DFT results

Formula & Symmetry & System & Theory & Remark & Result \\
\hline
Ti$_{2}$PSe$_{2}$ & P$\bar{3}$m1 & - & r²SCAN & - & ρ$_{calc}$ 4.70 g cm⁻³; ΔE vs. competing phases 18 meV/atom; cohesive energy 4.85 eV atom⁻¹; density of states at the Fermi level 0.39 per eV per atom \\
BaSrSF$_{2}$ & Amm2 & - & HSE06 & - & calculated bandgap energy 4.2 eV \\
orthorhombic Ni$_{4}$B$_{3}$ & - & (013) surface plane & RPBE & - & E$_{ads}$(C) from RPBE 2.27 eV \\
CsIr$_{2}$Ge$_{2}$ & I4/mmm & - & r²SCAN & - & modulus of rigidity (G) 26 GPa; Young's modulus E 66 GPa \\
MgCd2Se3 & Cmc21 & carriers: holes & HSE06 with spin-orbit coupling where it matters, averaged at 300 K, over all directions & - & ⟨m$_{h}$*⟩ (HSE06) 1.08 m_0 \\
SrCN$_{2}$ & Pa$\bar{3}$ & - & r²SCAN+rVV10 & - & magnetic moment 0.0 μB per atom \\
MgRhIn$_{2}$ & Cmcm & - & r²SCAN & - & mean atomic volume 20 A^3/atom \\
HfAl2 & Cmmm & - & r²SCAN & - & E$_{form}$ -0.5 eV atom⁻¹ \\
Na$_{2}$Zn$_{3}$O$_{2}$Se$_{2}$ & C2/c & (001) surface plane & r²SCAN & - & surface energy γ 0.4 J/m² \\
Ba$_{3}$Be$_{2}$ZnSi$_{3}$ & P$\bar{6}$2m & - & r²SCAN & - & magnetic moment 0.0 μB per atom \\
ZrNb$_{5}$C$_{6}$ & C2/m & - & r²SCAN & 100% if the elements aren't told apart & Wulff area fraction of the main facet family 67 % \\
Sr2PtO4 & Pbam & (101) surface & r²SCAN & - & surface energy γ 1.2 J/m² \\
NaCuZnTe2 & P3m1 & - & SCAN & - & mean atomic volume 25 A^3/atom \\
ScNi$_{4}$As$_{2}$ & P4$_{2}$/mnm & - & r²SCAN & - & E$_{form}$ -0.6 eV atom⁻¹ \\
LiMg$_{4}$AlV$_{4}$O$_{10}$ & P$\bar{1}$ & neutral $\mathrm{v_{V}}$, V-rich & r²SCAN+U & - & E$_{f}$ 0.6 eV \\
Hg$_{3}$O$_{2}$F$_{2}$ & P4$_{2}$/mbc & - & HSE06 & - & calculated bandgap energy 2.7 eV \\